| crystal | symmetry | theory | remark | E$_f$ [eV/atom] |
|---|---|---|---|---|
| Mg4 S2 Te3 Zn1 | No. 44 | DFT-r2SCAN | - | -1.14 |
| Al6 Lu1 Ti1 | No. 123 | DFT-HSE06 | doubtful: it includes the strain energy of another functional's geometry | -0.42 |
| Li1 P1 Sr1 | No. 129 | DFT-PBEsol | - | -1.00 |
| Al1 As5 B2 Ga2 | No. 160 | DFT-PBEsol | - | -0.03 |
| Hf1 Pd1 Zn4 | No. 191 | DFT (LDA) | doubtful: it includes the strain energy of another functional's geometry | -0.33 |
| B4Se4Cl3F | Amm2 | DFT (LDA) | - | -0.67 |
| beta-magnesium silver antimonide | No. 129 | DFT-r2SCAN | - | -0.24 |
| Li3 P2 Y1 | No. 164 | DFT-r2SCAN | - | -1.18 |
| Te2 V3 | No. 139 | r2SCAN+D3(BJ) | - | -0.24 |
| Na2HfF6 | P-31m | SCAN | - | -3.62 |
| Mg1 O2 Sr1 | No. 123 | MACE-MPA-0 (machine-learned potential) | - | -2.50 |
| SnGe2Si5 | Pmm2 | DFT-HSE06 | - | 0.08 |
| Ag1 Al1 In4 Se8 | No. 111 | DFT-r2SCAN | - | -0.70 |
| Mo2 Ta3 W1 | No. 123 | DFT-r2SCAN | - | -0.16 |
| ordered MoGe$_{0.4}$Si$_{0.6}$ | No. 123 | DFT-r2SCAN | - | 0.05 |
| Al1 Ga3 N3 P1 | No. 156 | LAK | doubtful: it includes the strain energy of another functional's geometry | -0.55 |